Simulation summary

[HSE06] orthorhombic ordered Cs0.75Na0.25Te [Immm], (010) facet, thickness t = 12.9 Å: ionization potential = 3.49 eV
[optB88-vdW] trigonal LaLi2NaP2 [P-3m1], (11-20) facet, thickness t = 10.7 Å: ionization potential = 3.75 eV
[rMS-RPBEl] trigonal NaCsPH [P3m1], (11-20) facet, thickness t = 20.3 Å: ionization potential = 2.70 eV
[r²SCAN] orthorhombic ScLa3O6 [Amm2], (010) facet, thickness t = 14.0 Å (remark: doubtful: the cell's symmetry or starting geometry may have kept it from a lower structure): ionization potential = 4.71 eV
[LDA] SrSeO4 [I41/a], (001) surface, 9.1 Å film: ionization potential = 7.41 eV
[LDA] trigonal Zn2RbCsP2 [P-3m1], (11-20) facet, thickness t = 8.1 Å: ionization potential = 3.48 eV
[PBEsol] orthorhombic Na2UO4 (sodium monouranate) [Pbam], (100) facet, thickness t = 5.7 Å: ionization potential = 5.41 eV
[LDA] tetragonal WHfO4 [P4/nmm], (100) facet, thickness t = 3.5 Å: ionization potential = 3.91 eV
[LDA] rhombohedral GaNiF6 [R-3], (10-10) facet, thickness t = 5.6 Å: ionization potential = 9.24 eV
[HSE06+D3] TeSe2 [R-3m], sheet, 3 layers: ionization potential = 5.82 eV
[TASK] Bi2Sb2Se3Te3, neutral Sb on the Te site (Sb_Te) (3-fold site) in a sheet, simulation box of 20 atoms (remark: doubtful): ionization potential = 5.17 eV
[HSE06+D3(BJ)] monoclinic WSSe [Pm], ultrathin sheet, thickness 1 layer: ionization potential = 5.75 eV
[AM05] orthorhombic Ga3NPAs [Imm2], (010) facet, thickness t = 3.7 Å: ionization potential = 4.64 eV
[HSE06] ScOCl (scandium oxide chloride), ultrathin sheet: ionization potential = 9.32 eV
[PBEsol] Sr2P2O7 [C2/m], (110) surface, 5.7 Å film: ionization potential = 5.41 eV
[rev-vdW-DF2] 16H polytype of cadmium diiodide [P63mc], ultrathin sheet, 3L: ionization potential = 6.49 eV